r²SCAN run on amorphous InGaZnO₄, Ga atom (neighbours O at 1.79, 1.83 and 1.88 Å; H at 1.64 Å; nearest metal Ga at 2.94 Å; 1.64 Å from the defect) at an O vacancy holding one H (charge -1; as H on metal; the missing O was bonded to 1 In, 2 Ga and 1 Zn; nearest metals Zn at 1.8 Å, Ga at 2.2 Å, Ga at 2.4 Å, In at 2.5 Å and Ga at 2.9 Å) (remark: such values missed their lab check; a learned potential made the glass; it may ionize in a larger cell; metals trap two of the electrons, and in HSE06 such forms are almost never as stable as charge +1; includes a lasting rearrangement of the glass) finished: ⁷¹Ga quadrupolar coupling constant C_Q = 19.4 MHz, quadrupolar asymmetry parameter ηQ = 0.52